PbTi₂SnO₆ in R32
functional: r²SCAN
hole mass (harmonic mean over directions): 0.512 m_e

MoSeTe in R3m
functional: PBE+D3(BJ)
hole mass (harmonic mean over directions): 1.061 m_e

Na₂CoGaO₄ in C2/m
functional: PBEsol
remark: doubtful
hole mass (harmonic mean over directions): 4.052 m_e

InAuS₃ in C2/c, +2.4% biaxial strain in the (100) plane
functional: PBE
hole mass (harmonic mean over directions): 1.426 m_e
energy relative to the unstrained cell: 3.954 meV/atom
mean in-plane stress, positive in tension: 1.105 GPa

InAlN2 in P3m1
functional: LDA
hole mass (harmonic mean over directions): 0.436 m_e
shear modulus (Hill average): 79.49 GPa
Young's modulus (Hill average): 205.9 GPa
elastic constant C11: 271.7 GPa
elastic constant C12: 111.3 GPa

CsPt2Te3 in R-3m
functional: LAK
hole mass (harmonic mean over directions): 0.843 m_e

TiGeSiO₆ in P2
functional: mBJ
remark: doubtful
hole mass (harmonic mean over directions): 3.284 m_e

BaPbAl₄Te₈ in P422
functional: PBE
remark: doubtful
hole mass (harmonic mean over directions): 0.350 m_e